[r²SCAN] CaFe4Si2 (P42/mnm): bulk modulus = 110 GPa
[RPBE] Sc16Ge11Te (P-4), compare: mixture: GGA-RPBE atomic volume = 21.14 Å³/atom, energy of formation E_f at the RPBE level = -0.806 eV atom⁻¹, highest RPBE on-site magnetic moment = 0.00 μ_B